compound  symmetry  functional  slope of the CB edge energy vs. temperature at room temperature in a fixed cell [meV/K]  CBM ZPR (fixed lattice) [meV]  CBM renormalization at room temperature without thermal expansion [meV]
scheelite-type SrMoO4  I4_1/a, No. 88  r2SCAN  -0.55  -331  -423